DFT results

Formula, Symmetry, System, Functional, Remark, Result
triclinic SbPS2Se2, P1, -, TASK, -, orientationally averaged effective hole mass (harmonic average) 1.313 mₑ
PbTe2, I4/mcm, -, MACE-MPA-0 (machine-learned potential), -, volume 34.5 A^3/atom
orthorhombic MoAg2, Immm, -, DFT-HSE06, doubtful, net spin moment 0.56 μ_B/atom
Ti4Al3, P6/mmm, +1% uniaxial strain along [11-20], DFT-HSE06, -, computed band gap 0.00 eV